Compound, Symmetry, Case, Functional, Remark, Result
4H-SiC, P63mc, "interstitial N next to interstitial N, 4H polytype, charge -1, spin 1/2, about C1 symmetry, nucleus: C with 4 Si at 1.83 to 1.96 Å, 2.3 Å from the atom with the most spin", HSE06, this charge is never the stable one, ¹³C isotropic hyperfine parameter a_iso 77.7 MHz; anisotropic ¹³C HFC A_aniso (A∥ = A_iso + 2A_aniso) 11.5 MHz; Voronoi atomic spin population ρ 0.117 electrons; s-projected spin magnetization within the atom's PAW sphere 0.013 electrons; local p-channel spin population (PAW-sphere projection) 0.065 electrons
C, Fd-3m, "interstitial C, charge +1, spin 1/2, about D2 symmetry, nucleus: C with 4 C at 1.55 to 1.58 Å, 2.57 Å from the atom with the most spin, mean of 4 alike", r2SCAN on HSE06 geometries, in a test radical the isotropic part was over 25% off the all-electron value, ¹³C isotropic hyperfine parameter a_iso 5.51 MHz; anisotropic ¹³C HFC A_aniso (A∥ = A_iso + 2A_aniso) 0.90 MHz